## Ga₂C₄N₄(N₂)(CN₂)₂ in Cmcm
r2SCAN+rVV10 results
calculated VBM–CBM gap: 0.00 eV

## B₃NO₆ in P1
HSE06 results
calculated VBM–CBM gap: 3.03 eV

## magnesium nickel oxide (MgNi₂O₄) in I4₁/amd
r2SCAN+U results
calculated VBM–CBM gap: 0.24 eV

## Lu2SnO4 in P212121
r2SCAN+rVV10 results
calculated VBM–CBM gap: 1.34 eV

## Y3TiO6 in P1
r2SCAN+U results
calculated VBM–CBM gap: 1.84 eV

## Rb₂KNaTc₂O₃(PO₄)₂ in R3
HSE06 results
calculated VBM–CBM gap: 3.01 eV

## AlSbO₃ in R3̄
r2SCAN+rVV10 results
calculated VBM–CBM gap: 3.08 eV

## Ba2FeCrO5 in Pmc21
r2SCAN+U results
calculated VBM–CBM gap: 1.85 eV